Simulation summary

With r2SCAN on HSE06 geometries, we obtain for Ga on Al's site next to interstitial N in wurtzite AlN (P63mc) (charge +1, spin 1, about Cs symmetry, nucleus: N with 1 N at 1.27 Å and 2 Al at 1.88 Å, part of the defect, 1.27 Å from the atom with the most spin) (remark: in a test radical the isotropic part was over 25% off the all-electron value) an a_iso(¹⁴N) of 20.1 MHz and a dipolar hyperfine coupling T of ¹⁴N (A∥ = A_iso + 2T) of 12.1 MHz.